the DyK2Cl5(011) surface [Pnma, no. 62] was studied in band alignment in G0W0 (on r2SCAN's bands) (remark: about 0.7 eV more on a face of like energy; 4f levels left out), where its ionisation energy by G0W0 at the most stable face equals 8.80 eV and its electron affinity by G0W0 at the most stable face equals 0.50 eV. the AlLuO3 perovskite(100) surface was studied in band alignment in G0W0 (on r2SCAN's bands) (remark: about 0.6 eV less on a face of like energy), where its ionisation energy by G0W0 at the most stable face equals 8.68 eV and its electron affinity by G0W0 at the most stable face equals -0.13 eV. Within band alignment in G0W0 (on r2SCAN's bands), the NbKOI4(100) surface [C2, no. 5] is found to have an ionisation energy by G0W0 at the most stable face of 7.24 eV and an electron affinity by G0W0 of 5.36 eV. Within band alignment in G0W0 (on r2SCAN's bands), the (11-20) surface of Bi6SeO12 [R-3] is found to have an ionisation energy by G0W0 at the most stable face of 5.68 eV and an electron affinity by G0W0 of 2.46 eV. the BeZnGe2N4(110) surface [I-4, no. 82] was studied in band alignment in G0W0 (on r2SCAN's bands) (remark: from the mean of two faces 0.6 eV apart), where its ionisation energy by G0W0 at the most stable face equals 7.43 eV. Within band alignment in G0W0 (on r2SCAN's bands), the UNa2Te2O10(110) surface [C2/m, no. 12] is found to have an ionisation energy by G0W0 at the most stable face of 8.51 eV and an electron affinity by G0W0 of 3.94 eV. Within band alignment in G0W0 (on r2SCAN's bands), the NbBiBa2O6(10-11) surface [R-3, no. 148] (remark: about 1.4 eV more on a face of like energy; a learned potential puts a cut that couldn't be used 0.12 J/m² lower) is found to have an ionisation energy by G0W0 at the most stable face of 4.15 eV and an electron affinity by G0W0 of 0.75 eV. Within band alignment in G0W0 (on r2SCAN's bands), the PbSb2O6-type SrSb2O6(0001) surface [P-31m, no. 162] (remark: about 2.6 eV more on a face of like energy) is found to have an ionisation energy by G0W0 at the most stable face of 6.71 eV and an electron affinity by G0W0 of 0.98 eV.